ordered ZrS₁.₅Te₀.₅ (P3m1, no. 156)
functional: PBE+D3(BJ)
V/N: 23.3 Å3/atom

Ti₅Nb₃ (Pm, no. 6)
functional: DFT-LDA
V/N: 16.5 Å3/atom

Sc₃GaO₆ (R32, no. 155), ordered R32 structure with 38% unlike-atom pairs
functional: DFT-LDA
V/N: 10.8 Å3/atom

ordered Ta₀.₅Nb₀.₅N (P-6m2, no. 187), uniaxial strain ε = +3% along [11-20]
functional: PET-OMat-S (machine-learned potential)
V/N: 11.2 Å3/atom

ordered Hf₀.₅Ti₀.₅O₂ (Pc, no. 7)
functional: DFT-LDA
V/N: 10.4 Å3/atom

Sr2ZrNbO6 (P4/mmm)
functional: GGA-PBE
V/N: 14.0 Å3/atom

ordered W₀.₇₅Mo₀.₂₅O₃ (Pmm2, no. 25)
functional: GGA-PBEsol
V/N: 13.9 Å3/atom

ordered Mo₀.₇₅W₀.₂₅S₂ (Imm2, no. 44)
functional: GFN1-xTB (tight binding)
remark: doubtful: it relaxed to a cell whose proportions differ from the given one's by over 8%
V/N: 17.6 Å3/atom